First-principles data

1. InGaZnO$_4$ in the amorphous phase, O atom (bonded to 1 Ga and 3 Zn at 1.84 to 2.27 Å), quenched structure 7, no defects: r2SCAN with semicore states (remark: such values missed their lab check; a learned potential made the glass) C_Q(¹⁷O) 2.16 MHz